First-principles data

GAM gives CuO (copper monoxide) [#131] (remark: doubtful: a missing or small moment may come from starting with too little spin, or none) a near-Fermi-level density of states (DOS, window half-width ≈ 0.4 eV) of 0.598 states/eV per atom. LDA predicts that CrTiZrN3 [#107] has a near-Fermi-level density of states (DOS, window half-width ≈ 0.4 eV) of 0.399 states/eV per atom, a spin polarization around the Fermi energy of -1.19 % and a highest spin magnetic moment among all atomic sites of 2.320 Bohr magnetons.